Calculated properties

| Compound | Space group | Case | Method | Remark | Result |
|---|---|---|---|---|---|
| tetragonal CrCu2Se4 | I-42m | neutral vacant copper site, 35 atoms per supercell | HSE06 | - | theoretical largest eigenvalue gap in the neighborhood of the Fermi level 0.776 eV; theoretical HOMO-LUMO energy gap ΔEHL 0.000 eV |
| tetragonal Co4Ir5 | I4/mmm | - | HSE06 | not the ground state; doubtful: the cells may be in different spin or electronic states, so their differences needn't come from the stated change | magnetic moment per atom 1.27 μB/atom |
| tetragonal Zn11Yb | I41/amd | - | MACE-MPA-0 (machine-learned potential) | - | enthalpy of formation -0.18 eV per atom |
| tetragonal RhCa2N2 | I4/mmm | (0 0 1) facet, 6.1 Å thick film | PBEsol | - | average DOS within approximately ±0.2 eV of the Fermi level 0.862 states/eV per atom |
| Pd2GeO6 | - | nitrogen-on-oxygen substitution (next to 2 Ge and 1 Pd) in a sheet, substituted fraction x = 1/30 | HISS | doubtful | IP 9.93 eV |
| tetragonal RhFeTa4 | P4/mcc | (1 0 1) facet, 5.9 Å thick film | HSE06 | doubtful: it includes the strain energy of another functional's geometry | surface energy σ 2.82 J m-2 |
| Ba2NbSnO6 | Fm-3m | - | AM05 | - | average DOS within approximately ±0.4 eV of the Fermi level 0.189 states/eV per atom |
| monoclinic CoTaTe2 | P21/c | two-dimensional structure, 1 ML | LDA | - | average DOS within approximately ±0.2 eV of the Fermi level 0.603 states/eV per atom |
| trigonal Mo2W2SSe7 | P3m1 | - | r2SCAN+D3(BJ) | - | theoretical largest eigenvalue gap in the neighborhood of the Fermi level 0.604 eV; theoretical HOMO-LUMO energy gap ΔEHL 0.604 eV |
| PbZrO3 | P21/c | P substituting for O (next to 3 Zr), 1 in 24 | PBEsol | - | total spin magnetic moment of the cell 1 μ_B; largest atomic spin magnetic moment 0.347 μ_B |
| tetragonal Sn6ScCa | P4/mmm | hafnium-on-calcium substitution, substituted fraction x = 1/4 | HSE06 | - | average DOS within approximately ±0.4 eV of the Fermi level 0.431 states/eV per atom |
| hexagonal AlMnLa3S7 | P63 | yttrium-on-lanthanum substitution, substituted fraction x = 1/6 | r2SCAN+rVV10 | not the ground state; doubtful: it includes the strain energy of another functional's geometry | substitutional energy 0.48 eV |
| tetragonal NbTi2HfN4 | P4mm | chromium-on-titanium substitution (site 1 of 2), substituted fraction x = 1/8 | r2SCAN | - | average DOS within approximately ±0.4 eV of the Fermi level 0.415 states/eV per atom; near-EF spin polarization 2.73 %; largest atomic spin magnetic moment 2.542 μ_B |
| orthorhombic PtSi2 | Pnnm | (1 1 0) facet, 12.3 Å thick film | HSE12+SOC | - | workfunction 4.67 eV |
| orthorhombic Mo2WTa3 | Cmmm | (1 0 0) facet, 4.6 Å thick film | r2SCAN | - | workfunction 4.72 eV |
| cubic AlPdV6 | Pm-3 | neutral vacant vanadium site, 32-site supercell, all Δμ = 0 relative to the elemental phases | r2SCAN+D3(BJ) | - | formation energy 2.64 eV |